Simulation summary

product complex of the gas-phase reaction CoCp(CO)2 + Si(NH2)4 → Co(NH2)(CO)2 + Si(NH2)3(cyclo[CHCHCHCHCH]), singlet; second reactant: a molecular model of an amino group; surface modeled: silicon nitride by ωB97M-V//ωB97X-D3(BJ) (remark: not checked against measurements) -> enthalpy minus the summed enthalpies of the isolated reactants, all at 298 K 131.5 kJ mol⁻¹